Q: What does r2SCAN ΔSCF on r2SCAN+rVV10 geometries give for a surface Al atom (bonded to F and 3 N; 1.7 Å below the adsorbate-free surface's top heavy atom) beside intact adsorbed EtSH on AlN(0001) slab with three F adatoms per four first-layer Al atoms (surface coverage 1.00 nm⁻²) (remark: its lab check passed, but had no case like this; the slab has an unscreened polarization field; a bond of the surface opens)?
A: The final-state contribution to the Al 2p3/2 core-level shift relative to the substrate peak is 0.40 eV.